{"formula": "Ga3Al2N2Sb3", "sg": "Cm", "case": "(010) surface, 5.7 Å film", "xc": "r²SCAN", "electron affinity [eV]": 4.31}
{"formula": "Li2PtF6", "sg": "P42/mnm", "case": "(100) surface, 4.6 Å film", "xc": "mTASK", "electron affinity [eV]": 6.45}
{"formula": "VMoF₆", "sg": "R3̄, rhombohedral", "case": "(101̄0) surface plane, 4.5-Å-thick slab", "xc": "r²SCAN", "electron affinity [eV]": 5.98}
{"formula": "In₅N₃P₂", "sg": "R3m, rhombohedral", "case": "(112̄0) surface plane, 7.5-Å-thick slab", "xc": "optPBE-vdW", "electron affinity [eV]": 4.82}
{"formula": "Pb2CdO2I2", "case": "sheet", "xc": "r²SCAN", "electron affinity [eV]": 2.92}
{"formula": "ordered Sn₀.₅Ge₀.₅O₂", "sg": "I4₁md, tetragonal", "case": "(110) surface plane, 9.2-Å-thick slab", "xc": "HISS", "electron affinity [eV]": 5.50}
{"formula": "CdSnAsSb", "sg": "Cc, monoclinic", "case": "(010) surface plane, 13.4-Å-thick slab", "xc": "HSEsol", "electron affinity [eV]": 4.21}
{"formula": "SrHOI", "sg": "Pnma", "case": "(010) surface, 8.4 Å film", "xc": "r2SCAN+D3(BJ)", "electron affinity [eV]": 1.39}
{"formula": "Cs₂SnCl₂At₂", "sg": "I4/mmm, tetragonal", "case": "(100) surface plane, 11.1-Å-thick slab", "xc": "GGA-PBEsol", "electron affinity [eV]": 2.96}
{"formula": "α-quartz SiO₂", "sg": "P3₂21, trigonal", "case": "(0001) surface plane, 9.1-Å-thick slab", "xc": "GGA-PBEsol", "electron affinity [eV]": 4.69, "measured": "SiO2 (phase not stated): electron affinity = 0.9 eV"}
{"formula": "MgHfNi₂Bi₂", "sg": "I4̄2d, tetragonal", "case": "(110) surface plane, 4.4-Å-thick slab", "xc": "optB88-vdW", "electron affinity [eV]": 3.66}
{"formula": "CsKCd2P2", "sg": "P-3m1", "case": "(11-20) surface, 8.8 Å film", "xc": "DFT-LDA", "electron affinity [eV]": 2.80}
{"formula": "RbAuSeS₂", "sg": "C2/c, monoclinic", "case": "(010) surface plane, 12.4-Å-thick slab", "xc": "DFT-LDA", "electron affinity [eV]": 2.73}
{"formula": "Al₂GaPAs₂", "sg": "Imm2, orthorhombic", "case": "(010) surface plane, 11.9-Å-thick slab", "xc": "revTPSS", "electron affinity [eV]": 4.21}
{"formula": "SiS₂", "case": "(010)-oriented slab, thickness: approx. 12 Å", "xc": "TASK", "electron affinity [eV]": 3.62}
{"formula": "ordered Ga₀.₂₅Al₀.₇₅P₀.₅Sb₀.₅", "sg": "Cm, monoclinic", "case": "(010) surface plane, 4.1-Å-thick slab", "xc": "HISS", "electron affinity [eV]": 3.54}
{"formula": "TiSnS₃Se", "case": "neutral V_{S} (site 4 of 6) in a sheet, supercell size: 36 atoms", "xc": "GAM", "remark": "doubtful", "electron affinity [eV]": 5.33}
{"formula": "InAl3P4", "sg": "Cm", "case": "(010) surface, 7.9 Å film", "xc": "r²SCAN", "electron affinity [eV]": 3.67}
{"formula": "BaCaGe", "sg": "Pnma", "case": "(100) surface, 4.2 Å film", "xc": "r²SCAN", "electron affinity [eV]": 1.91}
{"formula": "B₂PSb", "sg": "R3m, rhombohedral", "case": "(112̄0) surface plane, 8.6-Å-thick slab", "xc": "GGA-PBEsol", "electron affinity [eV]": 4.81}
{"formula": "B₅P₂AsSb₂", "sg": "C2, monoclinic", "case": "(100) surface plane, 15.3-Å-thick slab", "xc": "SG4", "electron affinity [eV]": 4.41}
{"formula": "YHOSe", "sg": "P21/m", "case": "(010) surface, 11.8 Å film", "xc": "GGA-PBEsol", "electron affinity [eV]": 2.56}
{"formula": "Li₃ClI₂", "sg": "Imm2, orthorhombic", "case": "(100) surface plane, 8.6-Å-thick slab", "xc": "HSE", "electron affinity [eV]": 1.71}
{"formula": "H₃OBr", "sg": "R3m, rhombohedral", "case": "two-dimensional crystal, 3 monolayers", "xc": "r2SCAN+rVV10", "remark": "doubtful", "electron affinity [eV]": 3.19}